Calculated properties

r²SCAN on HSE06 geometries run on corundum (aluminum oxide), Zn_Al-Hᵢ complex, charge +2, spin 1, about C1 symmetry, nucleus: O with 4 Al at 1.87 to 2.02 Å, 2.49 Å from the atom with the most spin finished: quadrupole coupling eQVzz/h of ¹⁷O = -1.06 MHz, net spin on the atom (in its Voronoi cell) = 0.146 electrons
DD-PBE0 on HSE06 geometries run on ferroelectric orthorhombic hafnia, Sc_Hf-Si_Hf complex, charge -2, spin 1/2, about C1 symmetry, nucleus: O with 1 Si at 1.69 Å, 1 Sc at 2.13 Å and 1 Hf at 2.17 Å, 1.69 Å from the atom with the most spin (remark: the electron may be partly the host's own; the sign means little, as η is near 1) finished: quadrupole coupling eQVzz/h of ¹⁷O = -3.03 MHz
DD-PBE0 on HSE06 geometries run on quartz (silicon dioxide) (space group P3₂21), Ge_Si-Cuᵢ complex, charge +2, spin 1/2, about C1 symmetry, nucleus: O with 1 Si at 1.68 Å, 1 Ge at 1.78 Å and 1 Cu at 2.16 Å, 2.16 Å from the atom with the most spin (remark: the sign means little, as η is near 1) finished: quadrupole coupling eQVzz/h of ¹⁷O = 5.59 MHz
PBEsol on HSE06 geometries run on HfZrO4 (space group Pc), Al on Hf's site next to F on O's site, polar orthorhombic phase, Hf and Zr in alternate (001) planes, charge +1, spin 1/2, on the O site with 2 Hf and 1 Zr at a mean 2.11 Å, about C1 symmetry, nucleus: O with 1 Al at 1.88 Å and 2 Zr at 2.05 to 2.22 Å, 2.65 Å from the atom with the most spin (remark: a lower, rearranged state exists; the sign means little, as η is near 1) finished: quadrupole coupling eQVzz/h of ¹⁷O = 1.93 MHz
r²SCAN on HSE06 geometries run on monoclinic zirconium dioxide, Hf_Zr-Ta_Zr complex, charge 0, spin 1/2, about C1 symmetry, nucleus: O with 3 Zr at 2.17 to 2.25 Å and 1 Ta at 2.23 Å, 2.23 Å from the atom with the most spin finished: quadrupole coupling eQVzz/h of ¹⁷O = -1.42 MHz, net spin on the atom (in its Voronoi cell) = 0.025 electrons